Simulation summary

Boltzmann equation in the hybrid HSE06 predicts that BaGd2O4 [Pnma] has a relative coherence contribution to the lattice thermal conductivity at 300 K (BTE, HSE06) of 10.31 % and a HSE06 average phonon linewidth-to-frequency ratio at 300 K of 2.9 %. Boltzmann equation in the hybrid HSE06 gives CdZnS2 [P-4m2] a relative coherence contribution to the lattice thermal conductivity at 300 K (BTE, HSE06) of 0.38 %, a κ_L,max/κ_L,min at 300 K (HSE06, BTE) of 1.04, a smallest principal value of the HSE06 BTE lattice thermal conductivity tensor at 300 K of 15.38 W/(m·K), a phonon ⟨Γ/ω⟩ at 300 K (HSE06, BTE) of 1.23 % and a HSE06 lattice thermal conductivity κ_lat at 300 K, averaged over x, y and z of 15.8 W/(m·K).